Computed values

the reaction Ir(hfac)(CO)2* → Ir(CO)2* + hfac* on Ir(211) precovered with 7.7 O per nm² (1.82 nm² cell, hfac: hexafluoroacetylacetonate) was studied in harmonic transition-state theory on RPBE//rev-vdW-DF2 (remark: may be too fast, as any rise to the separated fragments isn't counted), where its log10 of the reaction probability per collision from the gas (300 °C, if the layer doesn't block it) equals -24.6.